First-principles data

We ran transition-state theory on HSE06-D3(BJ)//r²SCAN+rVV10 on the reaction [CH3O3S]* + MoCl5 → Cl* + [CH3O3S]MoCl4 at a full inhibitor layer of methanesulfonic acid (bound by MeSO3H + NH2* → CH3SO3* + NH3; 3.4 per nm²), less one molecule per cell, on amorphous Si3N4 with 4.3×10¹⁴ cm⁻² NH2 and 4.3×10¹⁴ cm⁻² NH (10 Pa gas pressure, 1.16 nm² cell) (remark: not checked against measurements; from a constrained structure, not a true saddle; its edge-sharing tetrahedra may be unusually reactive; its electronic state is in doubt; one patch of a glass that a learned potential made; the slab has a lower form; with estimated vibrations) and found that its log10 of the net rate per site in s⁻¹, ignoring competing reactions (250 °C) is -20.1, its log10 of the net rate per site in s⁻¹, ignoring competing reactions (400 °C) is -16.1 and its log10 of the net rate per site in s⁻¹, ignoring competing reactions (550 °C) is -13.5.

When an O atom (bonded to 2 In and 2 Ga; 2.61 Å from the defect) at an O vacancy (charge 0; the missing O was bonded to 1 In and 2 Ga; nearest metals Ga at 1.7 Å, In at 1.9 Å, Ga at 2.4 Å, In at 3.3 Å and Ga at 3.4 Å) in a-InGaZnO4 (cooling rate 3 K/ps) is calculated with r²SCAN (remark: such values missed their lab check; a learned potential made the glass), the quadrupole coupling C_Q of ¹⁷O is -4.19 MHz and the field-gradient asymmetry η is 0.57.